At the HSE06 on r2SCAN geometries level, a Ga atom (bonded to 4 O; 3.55 Å from the defect) at an O vacancy holding two H (charge +2; as one H on metal and a hydroxyl; the missing O was bonded to 2 In and 1 Zn; nearest metals In at 2.0 Å, In at 2.3 Å, Zn at 2.7 Å, Ga at 3.4 Å and Ga at 3.6 Å) in amorphous InGaZnO4 (remark: such values missed their lab check; a learned potential made the glass; the structure isn't a minimum in HSE06; the sign means little, as η is near 1) shows a quadrupole coupling C_Q of ⁷¹Ga of -17.4 MHz.